formula; space group; system; expt.; theory; remark; result
TlPbI3; Cmcm; +1.5% shear strain between [001] and [100]; -; DFT-PBE; -; "harmonic average of the effective mass of holes over crystal directions 0.811 mₑ; E(ε) − E(0) 0.148 meV per atom; τ_shear 0.073 GPa"
Cl1 F1 H1 Rb1; Ima2, orthorhombic; -; -; DFT-PBEsol; doubtful; harmonic average of the effective mass of holes over crystal directions 2.292 mₑ
O6 Sb2 W1; Aea2, orthorhombic; (010) biaxial strain, ε = -1%; -; DFT (r2SCAN); doubtful; harmonic average of the effective mass of holes over crystal directions 1.764 mₑ
Bi4 Se3 Te3; -; 2D form, both in-plane lattice constants changed by +2.25%; -; DFT-PBE; -; harmonic average of the effective mass of holes over crystal directions 1.999 mₑ
Al2 Nb1 O8 Ta1; Cm, monoclinic; (001) biaxial strain, ε = +1.2%; -; DFT-PBEsol; doubtful; harmonic average of the effective mass of holes over crystal directions 2.884 mₑ
H8 Li3 N4 Tl1; I-4, tetragonal; -; -; DFT-PBEsol; -; harmonic average of the effective mass of holes over crystal directions 2.764 mₑ
Hf1 O6 Pb2 Zr1; P4/mmm, tetragonal; -; -; DFT (r2SCAN); doubtful; harmonic average of the effective mass of holes over crystal directions 1.641 mₑ
Ga5AlAs6; Cm; +0.5% biaxial strain in the (001) plane; -; DFT-PBE; doubtful: the gap is so narrow that the bands may be inverted; harmonic average of the effective mass of holes over crystal directions 0.064 mₑ
Ca2 Mo1 O8 W1; C2, monoclinic; (010) biaxial strain, ε = -1%; -; DFT-PBE; doubtful; harmonic average of the effective mass of holes over crystal directions 3.711 mₑ
anatase (TiO2); -; (100) biaxial strain, ε = -1.6%; unstrained TiO2 (anatase, I41/amd): hole mass = 0.8 m_e (298 K); GFN1-xTB (tight binding); doubtful; harmonic average of the effective mass of holes over crystal directions 1.169 mₑ
O6 Sr1 Ta1 Y1 Zn1; F-43m, cubic; -; -; revPBE; doubtful; harmonic average of the effective mass of holes over crystal directions 0.723 mₑ
Si9 Sn1; I-4, tetragonal; -; -; GLLB-SC; -; harmonic average of the effective mass of holes over crystal directions 0.230 mₑ
As2 S3; -; 2D form; -; DFT-PBEsol; -; harmonic average of the effective mass of holes over crystal directions 0.623 mₑ
HfZrO4; P-4m2; -; -; revTPSS; doubtful; harmonic average of the effective mass of holes over crystal directions 1.540 mₑ
LuGa3O6; Cm; -; -; revPBE; doubtful; harmonic average of the effective mass of holes over crystal directions 1.666 mₑ
wurtzite GaP; P63mc; -0.5% biaxial strain in the (0001) plane; unstrained GaP (F-43m): hole mass = 0.67 m_e (300 K); PBE+D4; -; "harmonic average of the effective mass of holes over crystal directions 0.269 mₑ; E(ε) − E(0) 0.719 meV per atom; mean in-plane normal stress in the tension-positive convention -1.034 GPa"
Cd1 S5 Zn4; P3m1, trigonal; (0001) plane strained biaxially by +2%, remaining dimensions unchanged; -; DFT-PBE; -; harmonic average of the effective mass of holes over crystal directions 0.644 mₑ
Lu1 O3 Y1; P3m1, trigonal; -; -; SCAN; -; harmonic average of the effective mass of holes over crystal directions 0.962 mₑ
Ba1 Hf1 O6 Pb1 Sr1; F-43m, cubic; -; -; SCAN; doubtful; harmonic average of the effective mass of holes over crystal directions 1.273 mₑ
O2 Sn1; P6_222, hexagonal; -; -; PBE+D3; doubtful; harmonic average of the effective mass of holes over crystal directions 5.280 mₑ
Li2 Nb1 S6 Ta1; R3, rhombohedral; -; -; DFT-PBE; -; harmonic average of the effective mass of holes over crystal directions 0.744 mₑ
Br6 Cs2 Pb1 Sn1; Fm-3m, cubic; uniaxially strained by -0.8% along [001]; -; DFT (r2SCAN); -; "harmonic average of the effective mass of holes over crystal directions 0.115 mₑ; E(ε) − E(0) 0.466 meV per atom; applied uniaxial stress (σ > 0 for tension) -0.409 GPa"
Cd2 S1 Se1; Cm, monoclinic; -; -; DFT (LDA); -; harmonic average of the effective mass of holes over crystal directions 0.206 mₑ
W4Se5Te3; P3m1; -0.75% uniaxial strain along [1-100]; -; PBE+D3(BJ); doubtful: the gap is so narrow that the bands may be inverted; harmonic average of the effective mass of holes over crystal directions 1.190 mₑ